RPBE//r2SCAN+rVV10 run on otherwise clean Si(001)-(2×1) surface, reaction SiH2* → SiH* + H* (decomposition of an adsorbed fragment; the group's H moves to a surface Si atom that is bonded to its site) bridging neighbouring atoms of two dimers in one row (Si and Si), 2.36 nm² surface cell (remark: r2SCAN+rVV10 missed its lab check on barriers; the reference surface relaxed to a lower form) finished: activation barrier = 0.79 eV, reverse barrier = 0.80 eV
rev-vdW-DF2//r2SCAN+rVV10 run on α-cristobalite SiO2(101) with 4.9 single silanols per nm², etch step (*O)3SiF + MeOH(g) → (*O)2SiF(OCH3) + *OH (MeOH breaking the Si-O back bond), 1.63 nm² cell (remark: r2SCAN+rVV10 missed its lab check on barriers; a higher saddle may lie on the way) finished: activation barrier (from the adsorbed state) = 1.52 eV, transition-state energy (relative to the separated reactants) = 0.80 eV, reverse barrier = 0.33 eV